DFT results

HfZrAsP [P6₃mc, No. 186] by GGA-PBEsol -> DOS within ~0.2 eV of E_F 0.237 states/eV per atom, arithmetic mean of the Voigt and Reuss shear moduli 83.64 GPa, Young's modulus (Voigt–Reuss–Hill average) 209.9 GPa, elastic tensor component C11 213.6 GPa, elastic tensor component C12 95.96 GPa, elastic tensor component C13 106.1 GPa
Ca2Cu3Si [R-3m] by LDA -> DOS within ~0.2 eV of E_F 0.428 states/eV per atom
CaPd2PSi [I4mm] by rev-vdW-DF2 -> DOS within ~0.2 eV of E_F 0.450 states/eV per atom
AsTe3 [Pmmm], on the lattice of SbTe3 by HSE06 (remark: doubtful) -> DOS within ~0.2 eV of E_F 0.474 states/eV per atom, mean Fermi velocity ⟨v_F⟩ 14.24 10⁵ m/s
Ti2VMoN4 [P-6m2] by OFR2 -> DOS within ~0.2 eV of E_F 0.538 states/eV per atom
InB₃As₂Sb₂ [P4̄m2, No. 115] by GGA-PBEsol -> DOS within ~0.2 eV of E_F 0.054 states/eV per atom, arithmetic mean of the Voigt and Reuss shear moduli 59.60 GPa, Young's modulus (Voigt–Reuss–Hill average) 147.2 GPa, elastic tensor component C11 178.3 GPa, elastic tensor component C12 33.10 GPa, elastic tensor component C13 60.58 GPa
CuZnAs [P63mc], +1.6% biaxial strain in the (11-20) plane by LDA -> DOS within ~0.2 eV of E_F 0.120 states/eV per atom, strain energy per atom 2.933 meV atom⁻¹, direction-averaged in-plane stress σ_ip (positive for tension) 1.684 GPa
Ni3Si2 [R-3m] by LDA -> DOS within ~0.2 eV of E_F 0.531 states/eV per atom